1. rhombohedral Ca2S (R-3m), neutral S vacancy, 24-atom supercell, Ca-rich conditions: DFT-PBEsol defect formation enthalpy ΔHf 0.41 eV
2. Cd3Mg2ZnSe5Te (Cm): DFT-PBEsol mean atomic volume 27.5 Å^3/atom